First-principles data

[LDA] TiCo5 (Cmmm, orthorhombic): theoretical band gap = 0.0 eV
[HISS] MnCo2Se6 (C2/m, monoclinic): theoretical band gap = 0.0 eV